Calculated properties

As measured, MgO (Fm-3m) has a surface energy of 1.2 J/m² ((100) face, fracture energy, fracture experiments). When the (100) surface of MgO [P42/mnm] (11.1 Å film) is calculated with rigid-ion Morse (force field), the surface formation energy is 0.93 J m-2.
We ran EAM (force field) on the (110) surface of CoPt2Ni [Pmmm] (4.4 Å film) (remark: doubtful) and found that its surface formation energy is 2.38 J m-2.
When the Fe2Co(010) surface [Fmmm, No. 69] (4.0 Å film) is calculated with DFT-PBEsol, the surface formation energy is 2.64 J m-2.
When the (11-20) surface plane of lanthanum oxyselenide (La2O2Se) [P-3m1, No. 164] (8.1 Å film) is calculated with DFT-PBEsol, the surface formation energy is 0.86 J m-2.